Simulation summary

CuHg2Cd8MoTe8Se4 (Cm), (101) surface / r2SCAN+rVV10 (remark: may be polar) / surface formation energy 0.44 J m-2
monoclinic ThZr4Ti2TcSe16 (No. 12) / r2SCAN+rVV10 / density ρ 5.61 g/cm³ / E_compound − E_competing phases 88 meV/atom / atomisation energy per atom 5.08 eV atom⁻¹
monoclinic Cs2Zn2O3 (No. 12) / HSE / volume 26.8 A^3/atom
orthorhombic Ba6SrAgSn8O24 (No. 38) / r2SCANh / volume 13.9 A^3/atom
HgGaO2 (C2/m) / r2SCANh / computed minimum direct energy gap 3.00 eV / computed fundamental gap including spin–orbit effects 2.00 eV / density ρ 8.16 g/cm³ / E_compound − E_competing phases 41 meV/atom
tetragonal MgZrRh2 (No. 123) / r²SCAN / heat of formation -0.82 eV atom⁻¹
In4SnBi4 (I4/m), (310) surface / r2SCAN+rVV10 (remark: perhaps lowered by a distortion) / surface formation energy 0.38 J m-2
tetragonal LuNi4As2 (No. 136) / r²SCAN / net magnetization 0.00 Bohr magnetons per atom
tetragonal Mg2TeS (No. 115) / derived from a search for surface states (r2SCAN) (remark: may differ on a face or cut of like energy) / fraction of the bulk semilocal band gap retained at the surface 100 %
orthorhombic La3Bi5O8I4Br4 (No. 35) / r2SCAN+rVV10 / computed energy gap 2.62 eV
trigonal Zr6TlAl6C9Sb2 (No. 164), NM calculation / r2SCAN+rVV10 / heat of formation -0.62 eV atom⁻¹
nitronium nitrate (N2O5) (P63/mmc) / r2SCAN+rVV10 / bulk modulus B 27 GPa
stannite CuZn2GaSe4 (No. 121) / HSE / net magnetization 0.00 Bohr magnetons per atom
Fe6Ge2P (P-62m), (10-10) surface / r²SCAN / E_vac − EF 4.59 eV
NiAs-type PtBi(11-20), sites: 2 / RPA, on RPBE's structures / RPA adsorption energy of CO -0.74 eV
orthorhombic Ti3O4 (No. 65) / r²SCAN / density ρ 4.84 g/cm³ / E_compound − E_competing phases 80 meV/atom / atomisation energy per atom 6.61 eV atom⁻¹ / N(EF) 0.40 per eV per atom